* extra molybdenum atom in a borosilicate glass with four B to 15 Si atoms, charge +3, Fermi level at mid-gap, mean over cells' lowest sites: r2SCAN (remark: not checked against measurements; the glass is a bond-switching model) formation energy with μ_Mo = E(bulk Mo) 8.96 eV, solution energy relative to an isolated Mo atom 3.34 eV
* non-polar orthorhombic (Pbcn) Hf0.5Zr0.5O2 with Ta on 3.12% of the cation sites and N on 1.56% of the anion sites, stress-free, one quasi-random Zr16Hf15TaO63N cell: HSE06 on r²SCAN+rVV10 geometries (remark: not checked against measurements) offset of the highest occupied level from that of the polar Pca2_1 phase, aligned at the anions -0.02 eV, conduction-band offset relative to the polar Pca21 phase (anion-aligned) 0.24 eV